DFT results

formula  case  method  remark  work function Φ of the adsorbate/substrate system [eV]
clean C54-TiSi2(001) slab  intact adsorbed SiH2, 0.64 nm⁻² coverage  r2SCAN on r2SCAN+rVV10 geometries  the thin slab distorts; the surface is metastable, as it has a lower form  3.82
bare Pt(111)  adsorbed product of the step OMe* → O* + CH3* (earlier: OMe is adsorbed alone), coverage 0.94 per nm²  r2SCAN on r2SCAN+rVV10 geometries  the program warned about the relaxation's electronic state; the product may have lower forms  5.50
clean Cu(111)  intact adsorbed Sb(NMe2)3, 1.14 nm⁻² coverage  r2SCAN on r2SCAN+rVV10 geometries  -  3.84
TiN(111) with a complete NH monolayer at the would-be N positions  adsorbed product of the step N-H* + WF6 → N-WF5* + HF, 1.08 nm⁻² coverage  r2SCAN on r2SCAN+rVV10 geometries  an idealized termination; the product may have lower forms  5.04
clean Co(0001)  intact adsorbed AlMe2Cl, 1.19 nm⁻² coverage  r2SCAN on r2SCAN+rVV10 geometries  partly dissociated, with a bond stretched by over 18%; at best metastable, as a reacted form is lower  4.46
clean W(110)  intact adsorbed tricarbonyl(1,3-cyclohexadiene)ruthenium, 0.88 nm⁻² coverage  r2SCAN on r2SCAN+rVV10 geometries  partly dissociated, with a bond stretched by over 18%  4.32
bare cubic TaN(100), distorted  intact adsorbed O3, coverage 0.65 per nm²  r2SCAN on r2SCAN+rVV10 geometries  the thin slab distorts; the surface is metastable, as it has a lower form; at best metastable, as a reacted form is lower  3.87
0.25 ML O(hcp)/Ru(0001)-(2×2)  intact adsorbed BuPO3H2, 0.57 nm⁻² coverage  r2SCAN on r2SCAN+rVV10 geometries  -  4.74
bare Pnma-NiSi(010) (shortest cell edge along b)  intact adsorbed HCHO, 0.89 nm⁻² coverage  r2SCAN on r2SCAN+rVV10 geometries  the thin slab distorts; the surface is metastable, as it has a lower form  4.72
clean CoSi2(111) with the surface stacking sequence Si/Co/Si  intact adsorbed SiI4, 0.91 nm⁻² coverage  r2SCAN on r2SCAN+rVV10 geometries  at best metastable, as a reacted form is lower  4.62
clean Pd(111)  reacted AsH3 (split into As (on Pd) and 3 × H (on Pd)), 0.95 nm⁻² coverage  r2SCAN on r2SCAN+rVV10 geometries  other products may be lower  5.18